DFT results

Cl<sub>6</sub>Fr<sub>2</sub>NaNp (Fm-3m) | r2SCAN+U | principal component of the electric field gradient at the francium site: 0.32 ×10²¹ V/m² | EFG asymmetry parameter η at the Fr site: 0.00 | principal component of the electric field gradient at the sodium site: 0.021 ×10²¹ V/m² | EFG asymmetry parameter η at the Na site: 0.00 | magnitude of the Na quadrupole coupling constant: 0.052 MHz | max. NQR freq. (Na): 0.026 MHz
Ti8Ni3Ru (P4/mmm) | r²SCAN (remark: metallic, and in good metals electrons carry most of the heat) | Pugh's ratio B/G: 2.19 | longitudinal sound velocity: 6.36 km/s | transverse wave speed c<sub>T</sub>: 3.39 km/s | mean acoustic wave velocity: 3.79 km/s | Debye temperature: 461 K | κ<sub>ph</sub>,min: 1.2 W/mK